Calculated properties

Ag1 Ga1 Hg2 Te4 [I-42m], +2.4% (001) biaxial strain / PET-OMAD-S+D3(BJ) (machine-learned potential) / frequency of the lowest Γ-point optical mode (negative values denote imaginary frequencies) 13.55 cm⁻¹
O6 Os2 Sr1 [P-31m], +0.5% (0001) biaxial strain / DFT-LDA / frequency of the lowest Γ-point optical mode (negative values denote imaginary frequencies) 97.72 cm⁻¹
Cu2 In1 Sn4 [R-3m] / HSE06 hybrid DFT / frequency of the lowest Γ-point optical mode (negative values denote imaginary frequencies) 50.45 cm⁻¹
Ba2 Cu1 [I4/mmm] / rev-vdW-DF2 / frequency of the lowest Γ-point optical mode (negative values denote imaginary frequencies) 50.28 cm⁻¹
YPd2Al [R-3m] / PET-MAD-S 1.6 (machine-learned potential) / frequency of the lowest Γ-point optical mode (negative values denote imaginary frequencies) 123.9 cm⁻¹
Cd1 P1 Pt5 [P4/mmm], using the MgPt5P cell parameters / HSEsol / frequency of the lowest Γ-point optical mode (negative values denote imaginary frequencies) 68.46 cm⁻¹
Ru4PtAl5 [P4/mmm], on the lattice of Co4PtAl5 / HSE06 hybrid DFT / frequency of the lowest Γ-point optical mode (negative values denote imaginary frequencies) 84.22 cm⁻¹
aluminium monosulfide [P6_3/mmc], at 1.5 GPa / r²SCAN+D3(BJ) / frequency of the lowest Γ-point optical mode (negative values denote imaginary frequencies) 39.20 cm⁻¹